Formula & Symmetry & Functional & Remark & Energy of mixing from SnC and HfC in the P63mc structure [meV/atom] \\
\hline
monoclinic SnHfC₂ & Cm, No. 8 & PBEsol & doubtful: it includes the strain energy of another functional's geometry & 250.7 \\